DFT results

Crystal; Space group; Theory; Result
Al2CuNi; Fm-3m; DFT-r2SCAN; "theoretical density 5.97 g/cm³; ΔE vs. competing phases 22 meV per atom; cohesive energy 4.40 eV/atom; total DOS at the Fermi energy 0.22 per eV per atom"
Pd6GeSi2; P-62m; DFT-r2SCAN; "theoretical density 9.78 g/cm³; cohesive energy 4.81 eV/atom; total DOS at the Fermi energy 0.196 per eV per atom"
Sn3Ru5Mg2; R-3m; DFT-r2SCAN; "theoretical density 9.62 g/cm³; ΔE vs. competing phases 11 meV per atom; cohesive energy 4.62 eV/atom; total DOS at the Fermi energy 0.85 per eV per atom"
FePb2O3Br; P4/nmm; r²SCAN+U+rVV10; theoretical density 8.35 g/cm³